Cl segregated at the fcc Cu Σ5 (210)[001] symmetric tilt GB, substitutional at Cu site, 1.17 solute atoms/nm² / r2SCAN meta-GGA / shortest Cl-Cu distance: 2.21 Å / Bader charge of the Cl solute: -0.62 e / expansion normal to the boundary, relative to the clean one: 0.11 Å